First-principles data

compound & system & theory & remark & result \\
\hline
amorphous In-Zn oxide (In:Zn = 1:2) & O atom (bonded to 2 In and 2 Zn at 2.07 to 2.24 Å), defect-free, quenched sample 3 & LAK on r²SCAN geometries & such values missed their lab check; a learned potential made the glass & quadrupole coupling C_Q of ¹⁷O -1.66 MHz \\
amorphous Ga-Zn-O with Ga:Zn = 1:1 & O atom (bonded to 1 Ga and 3 Zn; 2.82 Å from the defect) at interstitial H (charge -1; as H on metal; nearest metals Zn at 1.6 Å, Zn at 2.0 Å, Zn at 3.2 Å, Ga at 3.2 Å and Zn at 3.5 Å) & r2SCAN meta-GGA & such values missed their lab check; a learned potential made the glass; usually not the lowest form at this charge & quadrupole coupling C_Q of ¹⁷O -3.94 MHz; field-gradient asymmetry η 0.39 \\
amorphous phase of In-Ga-Zn-O with 1:4:1 cation stoichiometry & O atom (bonded to 3 Ga at 1.83 to 1.95 Å), defect-free, quenched sample 4 & r²SCAN with semicore states & such values missed their lab check; a learned potential made the glass & quadrupole coupling C_Q of ¹⁷O 4.87 MHz \\
amorphous phase of In-Ga-Zn-O with 5:1:6 cation stoichiometry & O atom (bonded to 1 In, 1 Ga and 1 Zn; 3.42 Å from the defect) at interstitial H (charge -1; as a hydroxyl; nearest metals Zn at 2.4 Å, Zn at 2.4 Å, Zn at 2.4 Å, Ga at 2.6 Å and In at 2.7 Å) & HSE06 on r²SCAN geometries & such values missed their lab check; a learned potential made the glass; it may ionize in a larger cell; metals trap two of the electrons, and in HSE06 such forms are almost never as stable as charge +1; includes a lasting rearrangement of the glass & quadrupole coupling C_Q of ¹⁷O 3.96 MHz \\